DFT results

With r²SCAN+rVV10//rev-vdW-DF2, we obtain for the reaction cyclo[CCCH2CHCHCHCH2CH]* → cyclo[CCCH2CHCHCCH2CH]* + H* on Rh(111) (remark: not checked against measurements; the slab's lower magnetic state isn't used) a reaction energy with each species adsorbed separately of -0.11 eV.
With HSE06-D3//r²SCAN+rVV10, we obtain for atomic N adsorbed on chlorinated monoclinic HfO2(-111), with 2.3 terminal Cl and 6.9 bridging Cl per nm² (coverage 0.76 per nm²) (remark: not checked against measurements; at best metastable, as a reacted form is lower in r2SCAN+rVV10) an E_slab+ads − E_slab − E_ads,free of -0.83 eV and an adsorption energy per half N2 molecule consumed, free N2 as reference of 4.07 eV.
Calculations on an ordered monolayer of the alcohol C8H18O (R-OH → RO* + ½ H2, R = octyl) on clean ruthenium (0001) surface (Γ = 3.97 molecules nm⁻², 1/cell) with rev-vdW-DF2 (remark: this kind of calculation missed its lab check; such tilts were far too large) yield a tail-group tilt (from surface normal) of 45 degrees.
Calculations on bis(ethylbenzene)molybdenum adsorbed on a full inhibitor layer of butanethiol (bound by BuSH → C4H9S* + ½ H2; 5.6 per nm²), less one molecule per cell, on TiN (100), bare (supercell area 1.78 nm², p_gas = 10 Pa) with transition-state theory on optB88-vdW//r²SCAN+rVV10 (remark: not checked against measurements; a structure isn't fully relaxed; its electronic state is in doubt; the reference layer relaxed to a lower form; with estimated vibrations) yield a log₁₀ of the equilibrium fractional surface coverage of the undissociated molecule at 250 °C, reactions excluded of -6.2.
Calculations on a substitutional Ru impurity at the La site (Ru_La) in hexagonal La2O3 (space group P-3m1, no. 164) (at chemical potentials of 0 eV (Ru) and 0 eV (La) with respect to the elemental reference phases) with r²SCAN with HSE06 band edges (remark: not checked against measurements) yield a ΔEf(q = +4) with the Fermi energy at the VBM of 2.12 eV, a ΔEf(q = +3) with the Fermi energy at the VBM of 2.65 eV, a ΔEf(q = +2) with the Fermi energy at the VBM of 3.52 eV, a ΔEf(q = +1) with the Fermi energy at the VBM of 5.86 eV, a ΔEf(q = 0) with the Fermi energy at the VBM of 7.93 eV and a ΔEf(q = -1) with the Fermi energy at the VBM of 11.07 eV.
With GGA-PBEsol, we obtain for the band of the antisymmetric deformation of CH3 bonded to O (4 modes per cell) at the reacting site after the step O-H* + Si(nPr)(OMe)3 → O-Si(nPr)(OMe)2* + MeOH on amorphous SiO2 with 4.1 OH/nm² (A_cell = 1.5 nm²) (remark: not checked against measurements; one small patch, and a learned potential made the glass; the product may have lower forms; rough, from few k-points) an in-plane IR intensity per cell (x + y) of 25 km/mol.
Calculations on FeOF2 → FeF2 + O (gas phase) with CCSD(T)//ωB97X-D3(BJ) (remark: not checked against measurements; some of this molecule's thresholds have a large triples correction) yield a bond cleavage energy at 0 K of 2.38 eV.
Calculations on a Si atom (in Cl5Si2; bonded to 2 Cl and Si, and to 3 O of the surface) of reacted Si2Cl6 (split into Cl5Si2 (on Al and O) and Cl (on Al)) on bare, unpassivated (0001) surface of the α polymorph of Al2O3 (θ = 0.73 nm⁻²) with PBEsol ΔSCF on r²SCAN+rVV10 geometries (remark: not checked against measurements; other products may be lower) yield a ΔEB(Si 2p3/2) relative to Si coordinated by 3 Cl and one Si in Si2Cl6 gas of -1.38 eV.
Calculations on the product complex of the gas-phase ligand exchange Nb(CH3O)5 + AlH3 → NbH(CH3O)4 + AlH2(CH3O) (singlet) with PBE0-D3(BJ)//ωB97X-D3(BJ) (remark: not checked against measurements) yield a relative enthalpy ΔH at 298 K (isolated reactants taken as zero) of -188.3 kJ/mol.
Calculations on Cu diffusion by exchange with a vacancy in cubic Ru-Ti compound RuTi (space group Pm-3m, no. 221) (substituting for Ti, as a complex with a vacant Ti site) with RPBE on r²SCAN geometries (remark: the same calculation in r2SCAN missed its lab check; may not be converged with the cell's size; an upper bound) yield a diffusion activation energy at constant vacancy concentration of 2.84 eV.
With GGA-PBEsol, we obtain for N segregated at the Σ5 (210)[001] symmetric tilt grain boundary in fcc Cu (A = 0.86 nm² per solute) (remark: only its sign in r2SCAN was checked against measurements) a ΔW_sep per solute atom (Rice-Wang), solute at the most stable site of either fracture surface, negative for embrittlement of -0.49 eV.
With ωB97M-V/SMD//B3LYP-D4, we obtain for the wet-etch step in which aqueous F⁻ breaks the Ge-O bond of the GeO2 cluster model Ge(OH)F2-OGe(OH)3 (associative attack at 1 molar etchant, with 3 more water molecules included explicitly) (remark: this method missed its lab check) an overall free-energy barrier ΔG‡ (25 °C, largest climb from the reactants or any earlier minimum) of 27.4 kJ/mol and a base-10 logarithm of the per-bond Eyring rate in s⁻¹ at 25 °C and an etchant concentration of 1 mol L⁻¹ of 8.0.
With ωB97M-V/SMD//B3LYP-D4, we obtain for the first transition state in the aqueous cleavage of the Si-C bond of SiF3-CH(SiH3)2 (a cluster model of SiC or SiCO) by water (3 further explicit waters, in pure water, associative path; at this point: 2 Si-O bonds form) a Wiberg bond index (WBI) for the Si-C bond to the departing group of 0.77, an intrinsic atomic orbital partial charge on the central silicon atom of 1.90 e and a leaving C atom charge (IAO) of -1.28 e.
With r²SCAN, we obtain for an O atom (bonded to 2 In, 1 Ga and 1 Zn; 2.37 Å from the defect) at an O vacancy holding one H (charge -1; as H on metal; the missing O was bonded to 1 In, 2 Ga and 1 Zn; nearest metals Ga at 2.0 Å, Zn at 2.0 Å, Ga at 2.2 Å, In at 2.4 Å and Zn at 3.3 Å) in InGaZnO4 in the amorphous state (remark: not checked against measurements; a learned potential made the glass; it may ionize in a larger cell; metals trap two of the electrons, and in HSE06 such forms are almost never as stable as charge +1; without the cell's charged background, about 0.2 eV higher per unit of positive charge; with the core hole its sign may differ) an initial-state O 1s binding energy relative to the average for oxygen in the defect-free film of 0.14 eV and an O 1s binding energy shift without final-state effects, relative to the same atom in the absence of the defect of -0.01 eV.
Calculations on SiOC(CH3)(CHC(CH3)(O)) on the (110) surface of molybdenum with rev-vdW-DF2 (remark: some starts fell apart, so it may be short-lived) yield a nearest surface Mo distance from adsorbate C of 2.22 angstrom, a nearest surface Mo distance from adsorbate O of 2.17 angstrom, a nearest surface Mo distance from adsorbate Si of 2.49 angstrom, a longest intra-adsorbate C-C bond length of 1.51 angstrom, a length of the longest C-O bond within the adsorbed species of 1.45 angstrom and an adsorbate O–Si bond length of 1.99 angstrom.
With HSE, we obtain for the in-layer Ni interstitial in free-standing GaSe monolayer (remark: such values missed their lab check) a (+/0) CTL above the VBM of 1.13 eV, a (+/0) CTL below the CBM of 1.72 eV, a Fermi-level position of the +1/0 charge-state transition, with the vacuum level as zero of -5.18 eV, a (0/-) CTL above the VBM of 2.99 eV, a (0/-) CTL below the CBM of -0.14 eV and a Fermi-level position of the 0/-1 charge-state transition, with the vacuum level as zero of -3.32 eV.
Calculations on a top Hf atom (originally bonded to 6 F) carrying 1 OCH3 (the surface has 1 F fewer) on HfF4 (amorphous) (A = 1.39 nm² per surface cell) with r²SCAN+rVV10 (remark: one site of one small amorphous model) yield a Bader charge on Hf of 2.82 e, a Q_Bader(ligands, total) of -0.54 e, a distance the Hf atom is displaced outwards of 0.02 angstrom, a shortest Hf–surface bond length of 2.09 angstrom and a residual coordination number of the Hf atom to the surface of 4.
Calculations on the HfCl3 + HCl abstraction channel of the gas-phase H + HfCl4 reaction with ωB97X-D3(BJ) yield a R_Hf–Cl (reacting bond in reactant 1) of 2.31 angstrom, a Hf-Cl Mayer BO (reacting bond, reactant 1) of 1.17 and a Hf Hirshfeld charge (first reactant) of 0.66 e.
Calculations on a substitutional Y impurity at the Zr site (Y_Zr) in monoclinic hafnium zirconium oxide HfZrO4 (space group Pc, no. 7) (polar orthorhombic phase, Hf and Zr in alternate (001) planes, charge -1, atom: O with 1 Hf at 2.05 Å, 1 Zr at 2.08 Å and 1 Y at 2.15 Å, 2.2 Å from the defect) with r²SCAN yield a net Bader charge on O in the ground state of -1.34 e and an O Bader charge variation ΔQ with respect to the perfect lattice of -0.02 e.
Calculations on Mo(CH3NCH2) adspecies on the Si termination of Mo5Si3(110) with rev-vdW-DF2 yield a nearest surface Si distance from adsorbate Mo of 2.39 angstrom, a shortest Mo(adsorbate)–Mo(surface) bond length of 2.66 angstrom, a nearest surface Mo distance from adsorbate C of 2.24 angstrom, a nearest surface Mo distance from adsorbate N of 2.15 angstrom, a length of the longest C-H bond within the adsorbed species of 1.11 angstrom and an adsorbate Mo–N bond length of 2.13 angstrom.
With HSE, we obtain for a Si dangling bond (backed by three N) with added H near the interface of SiO2 on Si3N4 (model 2) (distance from interface 1 into the amorphous Si3N4: 2.3 Å) (remark: one site in one model; a lower structure may be missing; not checked against measurements) an energy released on binding a free H atom, with the defect in charge state 0 both before and after of 4.05 eV, an energy gain on capture of a free H atom (positive if bound), Fermi level at the a-Si3N4 valence band maximum of 2.66 eV, a hydrogen binding energy (positive when bound, relative to the free atom) for a midgap Fermi level in amorphous Si3N4 of 4.05 eV and an energy released on binding a free H atom, with the Fermi level at the conduction-band minimum of amorphous Si3N4 of 2.29 eV.
With DD-PBE0 on HSE06 geometries, we obtain for a missing In atom (v_In) in zinc-blende InP (charge 0, spin 1/2, about Cs symmetry, nucleus: In with 3 P at 2.59 to 2.60 Å, with the most spin) (remark: a lower, rearranged state exists; the state is in doubt) a local spin population from Voronoi analysis of 0.338 electrons.
Calculations on SiIN(CH3)2 adsorbed on the Si-terminated HfSi(210) surface (b < c < a) with optB88-vdW//rev-vdW-DF2 (remark: the same calculation in rev-vdW-DF2 missed its lab check; some starts fell apart, so it may be short-lived) yield a formation energy, gas references CH4, NH3, SiH4, HI and H2 of -1.09 eV.
Calculations on the gas-phase ion-pair formation e⁻ + GeO(OH)2 → Ge(OH)2⁺ + O⁻ + e⁻ with B2GP-PLYP-D3(BJ)//ωB97X-D3(BJ) (remark: not checked against measurements) yield a thermochemical threshold at 0 K of 11.81 eV.